Calculated properties

With r2SCAN+rVV10, we obtain for a (111) slab of monoclinic BaSrCa<sub>2</sub>Te<sub>4</sub> [No. 10] (outermost layer BaSrCa<sub>2</sub>Te<sub>4</sub>, subsurface BaSrCa<sub>2</sub>Te<sub>4</sub>, from the bulk band edges) a VBM depth below vacuum of 4.6 eV.

With r2SCAN, we obtain for a (110) slab of antifluorite dilithium selenide (outermost layer a half layer of Li<sub>2</sub>Se, subsurface Li<sub>2</sub>Se) a surface energy γ of 0.5 J/m^2.

Calculations on interstitial Ta in LaTaO4 [Cmc21] with DD-RSH-CAM (remark: The perfect crystal gains by a distortion that a defect or a carrier set off in another calculation, so it is probably unstable at 0 K, and these numbers are for the undistorted form) yield a zero-phonon energy for hole capture at a centre of charge +4 of 4.94 eV, a lattice relaxation energy for hole capture by the +4 charge state of 0.98 eV, a free-to-bound emission peak (radiative hole capture, initial q = +4) of 3.95 eV and a PL FWHM (300 K, hole capture, initial charge +4) of 0.67 eV.

Calculations on vacancy-mediated O self-diffusion in foordite (tin niobate) (ion charge: -2, path: the easiest) with r2SCAN on a learned potential's paths yield an E<sub>mig</sub> of 0.85 eV.